Simulation summary

With DD-r2SCANH+SOC, we obtain for Y2Se3 [No. 167] (keeping the Sc2Se3 lattice) a calculated VBM–CBM gap of 2.78 eV.